Calculated properties

According to r²SCAN+rVV10, BaLaAuTe3 [Pnma, orthorhombic] has a V_zz(Au) of 43.2 ×10²¹ V/m², a η_Q(Au) of 0.12, an Au NQCC (absolute value) of 572 MHz and a max. NQR freq. (Au) of 287 MHz.
At the r²SCAN+rVV10 level, R-3m LaSb5O12(10-14) on P2/c ScTaO4(110) shows an interfacial dipole of 1.08 eV.
According to r²SCAN, Ca8In2Bi [Immm, orthorhombic] has a V_zz(In) of -7.26 ×10²¹ V/m², a η_Q(In) of 0.16, an In NQCC (absolute value) of 136 MHz, a max. NQR freq. (In) of 22.5 MHz, a V_zz(Bi) of -27.3 ×10²¹ V/m² and a η_Q(Bi) of 0.96.
According to G₀W₀@r²SCAN, stephanite (Ag5SbS4) (geometry: r2SCAN) has a calculated direct gap E_g^dir of 1.61 eV. In experiments on it, the band gap is 1.6 eV (stephanite).
At the r²SCAN+rVV10 level, Pd(SO4)2 [C2/m] (at 600 K) shows a percentage contribution of four-phonon processes to the scattering of heat-carrying phonons of 18 and a percentage of κ_lat carried by phonon coherences of 9.
At the r²SCAN+rVV10 with HSE06 band edges level, a film of R-3m Y2C(10-14) on Pbca ZnAs(100) (remark: this method failed a lab check: a barrier's change between two metals on one substrate) shows an n-type SBH of 0.55 eV and a p-type SBH of 0.36 eV.
At the r²SCAN level, BaVS3 [Cc, monoclinic] shows a magnetization M of 0.20 μB/atom.
At the r²SCAN with HSE06 band edges level, antisite barium on the calcium sublattice in BaCaO2 [Pnma, orthorhombic] (under the most favorable growth conditions for the defect) shows a formation energy (charge 0, Fermi level at VBM) of 0.57 eV, a formation energy (charge -1, Fermi level at VBM) of 5.17 eV and a formation energy (charge -2, Fermi level at VBM) of 9.96 eV.
According to r²SCAN + SOC, Sr2FeSbO6 [P-1, triclinic] has a magnetocrystalline anisotropy K of 0.014 MJ/m³.
At the r²SCAN level, ScIr2Si [Cmcm, orthorhombic] shows an Ir NQCC (absolute value) of 274 MHz and a max. NQR freq. (Ir) of 148 MHz.
At the r²SCAN + SOC level, Fe3Co5 [R-3m] shows a magnetocrystalline anisotropy K of -0.59 MJ/m³ and a MCA energy of -0.041 meV per magnetic atom.
At the r²SCAN level, the 197Au Mössbauer effect in Fe4Rh5Au [P4/mmm, tetragonal] shows an Au quadrupole splitting of 0.25 mm/s, a V_zz(Au) of 2.39 ×10²¹ V/m² and a η_Q(Au) of 0.00.
At the r²SCAN level, La3CoGa2 [C2/c, monoclinic] shows a formation energy per atom of -0.43 eV/atom.
According to r²SCAN, La3NiPt2ZnSn2 [Amm2] has a V_zz(Pt) of 38.5 ×10²¹ V/m² and a η_Q(Pt) of 0.18.
According to r²SCAN + SOC, LaFePoO6 [P-31c] has a magnetocrystalline anisotropy K of 0.10 MJ/m³ and a MCA energy of 0.081 meV per magnetic atom.
At the r²SCAN with HSE06 band edges level, the nickel interstitial in anatase (TiO2) shows a zero-phonon line for electron capture in charge state +3 of 1.83 eV, a Franck–Condon shift for electron capture at charge +3 of 0.70 eV, an average phonon energy ⟨ħω⟩ for electron trapping at a defect of charge +3 of 67 meV, a Huang–Rhys factor S (lower bound, electron capture, q = +3) of 10.5, a classical energy barrier to non-radiative electron capture by the defect in charge state +3 of 0.45 eV and a peak emission energy E_em for electron capture at charge +3 (if radiative) of 1.12 eV.
At the r²SCAN level, Gd3Pt2Tl3 [P-62m, hexagonal] shows a V_zz(Pt) of 24.7 ×10²¹ V/m² and a η_Q(Pt) of 0.01.
At the r²SCAN shifted to the HSE06 gap level, AgCuPu2O8 [P-1, triclinic] shows a direct optical absorption coefficient α at λ = 589 nm of 21 per μm.
At the HSE06 + SOC level, electrons in Ta2NiSe7 [C2/m] shows a S (300 K, doping 1e+18 cm⁻³) of -6 μV K⁻¹, a S (300 K, doping 1e+19 cm⁻³) of -6 μV K⁻¹ and a S (300 K, doping 1e+20 cm⁻³) of -7 μV K⁻¹.
According to r²SCAN + SOC, ScCrAs2 [R-3m, rhombohedral] has a magnetocrystalline anisotropy K of -0.0047 MJ/m³ and a MCA energy of -0.0022 meV per magnetic atom.
According to r²SCAN+rVV10, R-3m YOF(0001)/P63mc ZnS(0001)A [4H polytype] has an ideal work of separation (W_sep) of 0.69 J/m^2, a shortest interfacial contact distance of 2.16 angstrom and an interfacial dipole of -0.43 eV.
At the r²SCAN with HSE06 band edges level, iron replacing magnesium in Mg2Ge3O8 [C2/m, monoclinic] (under the most favorable growth conditions for the defect) shows a formation energy (charge 0, Fermi level at VBM) of 0.32 eV.
At the r²SCAN level, the 197Au Mössbauer spectrum of CaAu2Ga2 [I4/mmm] shows an Au quadrupole splitting of -1.20 mm/s, a V_zz(Au) of -11.3 ×10²¹ V/m² and a η_Q(Au) of 0.00.
According to r²SCAN, BaAuZnGe2 [I-4m2, tetragonal] has a V_zz(Au) of -7.52 ×10²¹ V/m² and a η_Q(Au) of 0.00.
According to r²SCAN shifted to the HSE06 gap, RbPdCr2O8 [P-3, trigonal] has a direct optical absorption coefficient α at λ = 589 nm of 11 per μm and an ideal solar cell efficiency η (thickness L = 0.5 μm, direct absorption) of 22.1 %.
At the HSE06 level, chlorine replacing arsenic in GaAs shows a transition level ε(2+/0) measured from the VBM of 1.13 eV and a transition level ε(2+/0) measured down from the CBM of 0.22 eV.
At the r²SCAN + SOC level, RbCrTe2 [R3m] shows a magnetocrystalline anisotropy K of 0.22 MJ/m³, a MCA energy of 0.17 meV per magnetic atom, a magnetocrystalline anisotropy field μ₀H_A of 2.0 T, a hardness parameter κ of 1.85 and a theoretical limit of the magnetic energy product (BH)_max of 16 kJ/m³.
According to r²SCAN + SOC, RhPd12Ag3 [P4/mmm, tetragonal] has a magnetocrystalline anisotropy K of -0.11 MJ/m³ and a MCA energy of -0.16 meV per magnetic atom.
At the r²SCAN + SOC level, Zn2MnTeO6 [C2/c, monoclinic] shows a magnetocrystalline anisotropy K of 0.0028 MJ/m³ and a MCA energy of 0.0021 meV per magnetic atom.
According to r²SCAN + SOC, La3MnGaS7 [P63, hexagonal] has a magnetocrystalline anisotropy K of -0.076 MJ/m³ and a MCA energy of -0.13 meV per magnetic atom.
According to r²SCAN+rVV10 with HSE06 band edges, carbon replacing phosphorus in Sr3In2P4 [Pnnm, orthorhombic] (4g (0.24, 0.57, 0)) has an unpaired-spin count for q = +1 of 2.
According to r²SCAN, Y2Cu12Al5 [R-3m, rhombohedral] has an electron count per formula unit in the interstitial region of 0.39.